Simulation summary

Crystal & Symmetry & Case & Functional & Result \\
\hline
TaWS₂Se₂ & P3m1 & -0.5% biaxial strain in the (0001) plane & r2SCAN+D3(BJ) & average volume per atom 20 Å^3/atom \\
Co₂MoVP₄ & P6̄m2 & +3% uniaxial strain along [0001] & GGA-PBE & density of states N(E) averaged over approximately E_F ± 0.2 eV 0.426 states/eV per atom; ΔE vs. the undeformed cell 9.188 meV atom⁻¹; uniaxial normal stress (compression negative) 7.459 GPa \\